Calculations on rhodium silicide (RhSi) [P213, #198] (0.2 at.% excess Si) with r2SCAN + dilute-defect thermodynamics (remark: this method missed its lab check on diffusion in compounds) yield an effective activation energy for Rh vacancy-mediated diffusion at 300 °C (formation + migration) of 2.81 eV, an effective activation energy for Si vacancy-mediated diffusion at 300 °C (formation + migration) of 2.96 eV, a Q_eff (300 °C, Rh antisite-vacancy pair, formation + migration) of 7.34 eV, an effective activation energy for diffusion via the Rh interstitial at 300 °C (formation + migration) of 6.42 eV and an effective activation energy for diffusion via the Si interstitial at 300 °C (formation + migration) of 4.49 eV.
Calculations on Rh2Si [Pnma, #62] (0.2 at.% excess Rh) with RPBE + dilute-defect thermodynamics (remark: the same calculation in r2SCAN missed its lab check on diffusion in compounds) yield a Q_eff (E_f + Em) for diffusion via Rh vacancies, ∥ a, 300 °C of 3.18 eV, a Q_eff (E_f + Em) for diffusion via Si vacancies, ∥ a, 300 °C of 2.90 eV, an apparent a-axis diffusion activation energy at 300 °C, Si antisite–vacancy complex mechanism, formation plus migration of 6.59 eV, an effective activation energy for Rh interstitial-mediated diffusion along the a axis at 300 °C (formation + migration) of 3.89 eV and an effective activation energy for Si interstitial-mediated diffusion along the a axis at 300 °C (formation + migration) of 5.22 eV.